DFT results

compound; space group; case; theory; remark; result
Au1 In1 Ni2; P4/mmm; Cu incorporated on the Au sublattice (Cu_{Au}), 1/8 substitution; LDA; doubtful: the average over energy may be far from the value at the Fermi level itself, and can even change the other way; density of states within about 0.4 eV of the Fermi level 0.590 states/eV per atom
La1 Pt5 Sb1; P-1; -; PBEsol; -; density of states within about 0.4 eV of the Fermi level 0.531 states/eV per atom
Cu1 In2 Pd9; P4/mmm; neutral Cu antisite on the Pd site (Cu_{Pd}) (site 2 of 4), 24 atoms/cell; HSE06; -; density of states within about 0.4 eV of the Fermi level 0.520 states/eV per atom
famatinite Cu3SbS4; I-42m; Sn incorporated on the S sublattice (Sn_{S}), 12.5% Sn doping; PBEsol; -; density of states within about 0.4 eV of the Fermi level 0.189 states/eV per atom
SrPt3Si2; P6/mmm; Sn substituting for Si, 1 in 12; HSE06; -; density of states within about 0.4 eV of the Fermi level 0.398 states/eV per atom
C4 O3 Zr8; C2/m; neutral O vacancy (V_{O}) (site 1 of 2), 30 atoms/cell; PBEsol; -; density of states within about 0.4 eV of the Fermi level 0.339 states/eV per atom
Sr2Pd5P2; P4/mmm; -; BEEF-vdW; -; density of states within about 0.4 eV of the Fermi level 0.370 states/eV per atom
Al2 Ta1 Ti1; P4/mmm; -; r2SCAN; -; density of states within about 0.4 eV of the Fermi level 0.556 states/eV per atom
Fe1 Ga2 Ni1; P4/mmm; -; HSE06; -; density of states within about 0.4 eV of the Fermi level 0.177 states/eV per atom
In1 Li1 Mn4 Rh6; I4/mmm; -; v2-sregTM; -; "density of states within about 0.4 eV of the Fermi level 0.811 states/eV per atom; spin polarisation near the Fermi level 59.10 %; largest spin moment on one atom 3.420 μB"
Ag1 Sc4 Zn1; P4/mmm; Al incorporated on the Zn sublattice (Al_{Zn}), 1/4 substitution; PBEsol; -; density of states within about 0.4 eV of the Fermi level 1.347 states/eV per atom
hafnium indium carbide MAX phase; -; Ta incorporated on the Hf sublattice (Ta_{Hf}), 25% Ta doping; LDA; -; density of states within about 0.4 eV of the Fermi level 0.313 states/eV per atom
In3NAsSb; Imm2; S substituting for N, 1 in 5; r2SCAN; -; density of states within about 0.4 eV of the Fermi level 0.134 states/eV per atom
HfTaNbC3; P3m1; -; r²SCAN+rVV10; -; density of states within about 0.4 eV of the Fermi level 0.387 states/eV per atom
CuCr2O4; I41/amd; -; r2SCAN; doubtful: the cell's symmetry or starting geometry may have kept it from a lower structure; density of states within about 0.4 eV of the Fermi level 0.477 states/eV per atom
Al2 Cu1 Hf1; P4/mmm; vanadium incorporated on the Hf sublattice, 1/8 substitution; r²SCAN+D3(BJ); -; density of states within about 0.4 eV of the Fermi level 0.359 states/eV per atom
Mn1 N3 Ra1; Cmcm; neutral Mn interstitial (Mn_{i}), 30 atoms/cell; PBEsol; -; "density of states within about 0.4 eV of the Fermi level 0.425 states/eV per atom; spin polarisation near the Fermi level -11.82 %; net spin moment of the cell 2.28 μB; largest spin moment on one atom 1.549 μB"
C1 Ga2 N1 Sc4; P-3m1; neutral N antisite on the Sc site (N_{Sc}) (next to 3 C), 32 atoms/cell; PBEsol; -; density of states within about 0.4 eV of the Fermi level 0.585 states/eV per atom
Mn8 Ta3 Ti1; P3m1; Zr incorporated on the Ta sublattice (Zr_{Ta}) (next to 12 Mn, 3 Ta and 1 Ti), 1/9 substitution; PBEsol; -; "density of states within about 0.4 eV of the Fermi level 1.392 states/eV per atom; spin polarisation near the Fermi level 1.02 %; largest spin moment on one atom 0.370 μB"
Ca2 Pd1 Si3 Zn4; P-4m2; Ag incorporated on the Zn sublattice (Ag_{Zn}) (site 1 of 3), 1/12 substitution; EV93; -; density of states within about 0.4 eV of the Fermi level 0.329 states/eV per atom
ordered LaRh2Ge1.5Si0.5; P-4m2; -; HSE06; -; density of states within about 0.4 eV of the Fermi level 0.449 states/eV per atom
C3 O1 Ti4; Cmmm; -; AM05; -; density of states within about 0.4 eV of the Fermi level 0.323 states/eV per atom
ordered Hf0.5Ti0.5S1.25Se0.75; Pm; neutral S vacancy (V_{S}) (site 4 of 5), 24 atoms/cell; rVV10; -; density of states within about 0.4 eV of the Fermi level 0.520 states/eV per atom
Co2PtRh12; I4/m; -; PBEsol; -; "density of states within about 0.4 eV of the Fermi level 1.399 states/eV per atom; spin polarisation near the Fermi level -0.24 %; highest zone-centre vibration of the computed cell 246.9 cm⁻¹; largest spin moment on one atom 1.670 μB; energy of mixing from PtRh4 and CoRh4 in the I4/m structure 0.649 meV/atom"
Au6 In1 Sn3; Cmc21; neutral Sn vacancy (V_{Sn}) (5-fold site), 40 atoms/cell; r2SCAN; -; density of states within about 0.4 eV of the Fermi level 0.356 states/eV per atom
Cr1 Pt9 Sc2; P4/mmm; Ta incorporated on the Sc sublattice (Ta_{Sc}), 1/4 substitution; PBEsol; -; "density of states within about 0.4 eV of the Fermi level 0.745 states/eV per atom; spin polarisation near the Fermi level 40.67 %; net spin moment of the cell 5.329 μB; largest spin moment on one atom 2.911 μB"
B1 Pd2; Pnnm; Al incorporated on the Pd sublattice (Al_{Pd}), 1/16 substitution; r2SCAN; -; density of states within about 0.4 eV of the Fermi level 0.228 states/eV per atom
Ir1 Pd3 Pt4; C2/m; neutral Pd vacancy (V_{Pd}) (next to 4 Pd and 8 Pt), 32 atoms/cell; PBEsol; -; density of states within about 0.4 eV of the Fermi level 1.421 states/eV per atom
Co3 Si1 Ti2; P63/mmc; Hf incorporated on the Ti sublattice (Hf_{Ti}), 1/12 substitution; SG4; -; density of states within about 0.4 eV of the Fermi level 1.060 states/eV per atom
Nb2WMo4; Fmm2; Ta substituting for Nb (next to 2 Mo, 4 Nb and 2 W), 25% Ta; TM; -; density of states within about 0.4 eV of the Fermi level 0.594 states/eV per atom
CaPd12Sn3; P4/mmm; Sb substituting for Sn (site 2 of 2), 1 in 6; HSE12; -; density of states within about 0.4 eV of the Fermi level 0.189 states/eV per atom
Y2CoNi3Ga4; P-4m2; neutral Ga vacancy (site 1 of 3), 30-atom cell; LDA; -; density of states within about 0.4 eV of the Fermi level 0.689 states/eV per atom